First-principles data

(110) RuAl$_{2}$ surface [I4/mmm], 13.3 Å thick film
functional: GGA-PBE
remark: doubtful: it includes the strain energy of another functional's geometry
surface formation energy: 1.71 J/m²

(11-20) BaSi$_{2}$ surface [P6/mmm], 4.1 Å thick film
functional: PW91
remark: doubtful: it includes the strain energy of another functional's geometry
surface formation energy: 0.48 J/m²

(10-10) hexagonal Pd$_{2}$Ge surface, 5.8 Å thick film
functional: GGA-PBEsol
surface formation energy: 1.57 J/m²

(100) In$_{3}$NAs$_{2}$ surface [I-4m2], 4.1 Å thick film
functional: GGA-PBE
remark: doubtful: it includes the strain energy of another functional's geometry
surface formation energy: 0.41 J/m²

GaAl4As5 [I-4], (100) surface, 9.0 Å film
functional: GGA-PBE
remark: doubtful: it includes the strain energy of another functional's geometry
surface formation energy: 1.15 J/m²

(100) LaCu$_{2}$Sn$_{2}$ surface [P4/nmm], 9.0 Å thick film
functional: DFT-LDA
remark: doubtful: it includes the strain energy of another functional's geometry
surface formation energy: 1.19 J/m²

MgCdTe2 [R3m], (11-20) surface, 9.3 Å film
functional: DFT-LDA
remark: doubtful: it includes the strain energy of another functional's geometry
surface formation energy: 0.43 J/m²

(11-20) ordered GaAs$_{0.5}$Sb$_{0.5}$ surface [P3m1], 6.3 Å thick film
functional: GGA-PBE
surface formation energy: 0.41 J/m²

(11-20) TiSiC$_{2}$ surface [P3m1], 6.5 Å thick film
functional: MACE-MPA-0+D3(BJ) (machine-learned potential)
surface formation energy: 2.41 J/m²

ScCu2InO4 [C2/m], (010) surface, 8.1 Å film
functional: DFT-LDA
surface formation energy: 1.18 J/m²

TaN [P-62m], (10-10) surface, 12.0 Å film
functional: PET-OMAD-S (machine-learned potential)
surface formation energy: 2.46 J/m²

(010) In$_{2}$GaAl$_{3}$P$_{3}$As$_{3}$ surface [Cm], 18.2 Å thick film
functional: r²SCAN
surface formation energy: 0.82 J/m²

CdZn2SSe2 [P3m1], (11-20) surface, 10.1 Å film
functional: Stillinger-Weber (force field)
surface formation energy: 0.93 J/m²

(100) MnP-type PdSi surface [Pnma], 8.3 Å thick film
functional: WC
remark: doubtful: it includes the strain energy of another functional's geometry
surface formation energy: 1.77 J/m²

MnCo [P-6m2], (11-20) surface, 7.3 Å film
functional: GGA-PBEsol
remark: doubtful
surface formation energy: 3.83 J/m²

(11-20) ordered HgS$_{0.5}$Se$_{0.5}$ surface [P3m1], 8.5 Å thick film
functional: revTPSS
remark: doubtful: it includes the strain energy of another functional's geometry
surface formation energy: 0.08 J/m²